Task: estimate the r2SCAN+U shifted to the HSE06 gap result for MnK₂Cl₂F₄ (I4/mmm).
Answer: static refractive index n(0) 1.64, high-frequency dielectric constant 2.69, index of refraction at 589 nm 1.70, Δn(λ → ∞) 0.272, birefringence at 589 nm 0.381 and Abbe's number 12

Task: estimate the r²SCAN result for the sodium hafnium nitride NaHf₂N₃ (Cmcm).
Answer: formation energy from the elements -1.6 eV atom⁻¹

Task: estimate the r2SCAN+rVV10 shifted to the HSE06 gap result for Cs2HgCdCl6 (Fm-3m).
Answer: static refractive index n(0) 1.88, high-frequency dielectric constant 3.54, index of refraction at 589 nm 1.95, direct-transition absorption onset at α = 1 × 10⁴ cm⁻¹ 2.77 eV, theoretical absorption edge offset above Eg 1.02 eV and direct-transition absorption onset at α = 10 × 10⁴ cm⁻¹ 4.23 eV

Q: What does r2SCAN+rVV10 give for RuNaH₂Cl₈ (C2/m)?
A: The elastic constant C46 is -0.6 GPa.

Q: What does r²SCAN give for the rubidium magnesium mercury fluoride Rb₃MgHg₂F₉ (P3̄m1)?
A: The zz component of the Mg electric-field-gradient tensor in its principal axis system is 0.104 ×10²¹ V/m², the magnesium electric field gradient (EFG) asymmetry parameter is 0.00, the absolute value of the nuclear quadrupole coupling constant of magnesium is 0.503 MHz and the highest-frequency Mg NQR line is 0.151 MHz.

Task: estimate the r2SCAN+rVV10 result for the bismuth gallium selenide BiGaSe₃ (P2₁/m) (remark: elastically unstable).
Answer: elastic constant C46 1.5 GPa

Task: estimate the r²SCAN result for In₂AsSe (R3̄m).
Answer: number of electrons in occupied 5s states per In atom 1.2, EF-referenced center of mass of the occupied In 5s partial DOS -5.17 eV, number of electrons in occupied 5p states per In atom 1.5, number of electrons in occupied 4s states per As atom 1.6, EF-referenced center of mass of the occupied As 4s partial DOS -10.80 eV and number of electrons in occupied 4p states per As atom 3.7

Task: estimate the r2SCAN+U result for the silver manganese oxide AgMn₄O₈ (C2/m).
Answer: Bader partial charge averaged over Ag sites 0.84 e, Bader partial charge averaged over Mn sites 1.93 e and Bader partial charge averaged over O sites -1.07 e

Task: estimate the r2SCAN + SOC result for Sr₂Sb₂Se₅ (Ima2).
Answer: r2SCAN+SOC band gap 0.43 eV

Q: What does HSE give for AgZr2(PO4)3 (R-3c)?
A: The theoretical smallest direct band-gap energy Eg,dir is 5.81 eV and the theoretical SOC-corrected band gap is 5.74 eV.

Task: estimate the r²SCAN result for the V-W-Ru compound VWRu (P4/nmm).
Answer: unscreened Drude ħω_p 4.68 eV, minimum unscreened plasma energy over polarizations 4.09 eV, lowest plasmon energy 13.03 eV, negative of the ratio of the real to the imaginary part of the permittivity at 633 nm 0.15, opaque-surface solar absorptance α_sol 33 % and visible light transmittance of a 10 nm film 11 %

Task: estimate the r2SCAN+rVV10 result for the indium selenide InSe₃ (P1).
Answer: elastic constant C45 -2.5 GPa, elastic constant C46 1.6 GPa and elastic constant C56 3.4 GPa